Simulation summary

pristine Mo(110), reaction [O]* + MoO2Cl2 → Cl* + [O]MoO2Cl* at a full inhibitor layer of CF3COOH (bound by CF3COOH → C2OF3* + O* + ½ H2; 3.9 per nm²), 1.54 nm² cell
functional: rev-vdW-DF2//r2SCAN+rVV10
remark: not checked against measurements
energy of the adsorbed products relative to the separated reactants: -0.34 eV
ΔE, separated reactants → separated products: 3.54 eV

reaction NH3* + Cl* → NH2* + HCl* on the Ni(111) surface
functional: optB88-vdW//rev-vdW-DF2
remark: not checked against measurements
reaction energy for separately adsorbed reactants and products: 1.69 eV

the reaction CHCHCCHCH* → CHCHCCHC* + H* on Si-terminated C49-TiSi2(021) (axes a < c < b)
functional: rev-vdW-DF2
remark: not checked against measurements
reaction energy for separately adsorbed reactants and products: 0.28 eV

splitting of CH3C(O)NC* into co-products CH3CO* and CN* on the (111) face of rhodium
functional: RPBE//rev-vdW-DF2
remark: not checked against measurements
reaction energy for separately adsorbed reactants and products: 0.52 eV

the reaction Al(Me-amd)(CH3)* → Al(Me-amd)* + CH3* on Ru(10-11), Me-amd: N,N'-dimethylacetamidinate
functional: RPBE//rev-vdW-DF2
remark: this method puts whole depositions too far uphill
reaction energy for separately adsorbed reactants and products: 0.10 eV

elementary step SiH3SiHSiH3* + * → SiH3SiH* + SiH3* on tetragonal WSi2(112) with Si termination
functional: optB88-vdW//rev-vdW-DF2
remark: not checked against measurements
reaction energy for separately adsorbed reactants and products: -0.45 eV

F loss from SiHF2* to give SiHF* and F* on the Si-terminated (10-11) facet of hexagonal-phase MoSi2
functional: RPBE//rev-vdW-DF2
remark: not checked against measurements; the surface itself rearranges; a pose with a barely broken bond is lower
reaction energy for separately adsorbed reactants and products: -0.28 eV

clean TiN(100), reaction Ru(tmm)(CO)3 → Ru(tmm)(CO)2* + CO* (Ru(tmm)(CO)3 = tricarbonyl(trimethylenemethane)ruthenium) at a full inhibitor layer of acetic acid (bound by AcOH → C2H3O2* + ½ H2; 5.6 per nm²), less one molecule per cell,, 1.78 nm² cell
functional: rev-vdW-DF2//r2SCAN+rVV10
remark: not checked against measurements
energy of the adsorbed products relative to the separated reactants: 0.15 eV